K2WF4Cl2 in P4/mmm, #123 by MACE-MPA-0 (machine-learned potential) => cell volume per atom 21.8 Å³/atom
TiSnO4 in Pnc2, #30, -1.6% [010] uniaxial strain by rigid-ion Morse (force field) => cell volume per atom 11.1 Å³/atom
CoCu3Al in P213, #198 by PBE => cell volume per atom 12.3 Å³/atom
GaPN2O in Cm, #8 by PBEsol => cell volume per atom 11.8 Å³/atom